Calculated properties

glassy In0.84Si0.16O1.58 / r²SCAN+rVV10 (remark: a learned potential made the glass) / electronic dielectric constant 4.10 / static dielectric constant 15.5
amorphous Sn47Zn30Zr23 oxide / r²SCAN+rVV10 (remark: a learned potential made the glass) / electronic dielectric constant 4.32 / static dielectric constant 16.1
glassy Hf0.51Ba0.28Ti0.21O1.72 / r²SCAN+rVV10 (remark: a learned potential made the glass) / electronic dielectric constant 3.96 / static dielectric constant 18.2
glassy aluminum silicon boron oxynitride (Si/(Al+Si+B) = 0.21, B/(Al+Si+B) = 0.17, N/(N+O) = 0.47) / r²SCAN+rVV10 (remark: a learned potential made the glass) / electronic dielectric constant 3.37 / static dielectric constant 8.97
glassy Al0.53Ba0.22Hf0.13Sr0.12O1.395 / r²SCAN+rVV10 (remark: a learned potential made the glass) / electronic dielectric constant 3.14 / static dielectric constant 12.6
glassy In0.73W0.17Al0.1O1.755 / r²SCAN+rVV10 (remark: a learned potential made the glass) / electronic dielectric constant 4.21 / static dielectric constant 14.9
glassy Si0.62B0.31Al0.07O1.81 / r²SCAN+rVV10 (remark: a learned potential made the glass) / electronic dielectric constant 2.17 / static dielectric constant 3.88
glassy Nb0.38Ti0.28W0.18Zr0.16O2.37 / r²SCAN+rVV10 (remark: a learned potential made the glass) / electronic dielectric constant 4.54 / static dielectric constant 21.2
glassy Hf0.62Ti0.38O2 / r²SCAN+rVV10 (remark: a learned potential made the glass) / electronic dielectric constant 4.72 / static dielectric constant 22.1
glassy Al0.57Mg0.33Si0.1O1.385 / r²SCAN+rVV10 (remark: a learned potential made the glass) / electronic dielectric constant 2.74 / static dielectric constant 8.52
glassy Al0.59Y0.29Hf0.12O1.56 / r²SCAN+rVV10 (remark: a learned potential made the glass) / electronic dielectric constant 3.31 / static dielectric constant 13.1
amorphous B52Si22Al16Zn10 oxide / r²SCAN+rVV10 (remark: a learned potential made the glass) / electronic dielectric constant 2.33 / static dielectric constant 5.05
non-crystalline germanium-selenium-sulfur (8 at.% Ge, 9 at.% Se and 83 at.% S) / r²SCAN+rVV10 (remark: a learned potential made the glass) / electronic dielectric constant 4.81 / static dielectric constant 5.42
amorphous Ga89Sn11 oxide / r²SCAN+rVV10 (remark: a learned potential made the glass) / electronic dielectric constant 3.69 / static dielectric constant 12.1
amorphous Si72Y18Al10 oxide / r²SCAN+rVV10 (remark: a learned potential made the glass) / electronic dielectric constant 2.51 / static dielectric constant 6.19
glassy Zn0.58Sn0.3Ga0.12O1.36 / r²SCAN+rVV10 (remark: a learned potential made the glass) / electronic dielectric constant 4.14 / static dielectric constant 14.1
glassy In0.63Ga0.29Sn0.08Ox / r²SCAN+rVV10 (remark: a learned potential made the glass) / electronic dielectric constant 4.22 / static dielectric constant 14.7
glassy In0.58Sn0.26W0.16O1.87 / r²SCAN+rVV10 (remark: a learned potential made the glass) / electronic dielectric constant 4.34 / static dielectric constant 16.9
amorphous Sb5Se95 / r²SCAN+rVV10 (remark: a learned potential made the glass) / electronic dielectric constant 8.13 / static dielectric constant 11.0
amorphous Al58Zr42 oxynitride with 47% N / r²SCAN+rVV10 (remark: a learned potential made the glass) / electronic dielectric constant 4.83 / static dielectric constant 17.6
glassy Hf0.5Zr0.31Si0.19O2 / r²SCAN+rVV10 (remark: a learned potential made the glass) / electronic dielectric constant 4.07 / static dielectric constant 18.0
glassy Ga0.5Ge0.3W0.2O1.95 / r²SCAN+rVV10 (remark: a learned potential made the glass) / electronic dielectric constant 3.21 / static dielectric constant 9.48
glassy silicon calcium oxynitride (Ca/(Si+Ca) = 0.21, N/(N+O) = 0.32) / r²SCAN+rVV10 (remark: a learned potential made the glass) / electronic dielectric constant 2.96 / static dielectric constant 7.64
glassy hafnium lutetium aluminum oxynitride (Lu/(Hf+Lu+Al) = 0.38, Al/(Hf+Lu+Al) = 0.12, N/(N+O) = 0.5) / r²SCAN+rVV10 (remark: a learned potential made the glass) / electronic dielectric constant 5.46 / static dielectric constant 21.6